vdW-DF2 predicts that a neutral V_Te center (next to 1 Hf and 2 Zr) in ordered Hf0.75Zr0.25S1.25Te0.75 in Pm, no. 6 (24-atom cell, from the pure elements) (remark: doubtful: it includes the strain energy of another functional's geometry) has a formation energy of 2.0 eV.
r2SCAN+SOC gives Ca2AgCu4As3 in C222, no. 21 a mean density of states in a window of roughly ±0.4 eV centred on E_F of 0.285 states/eV per atom.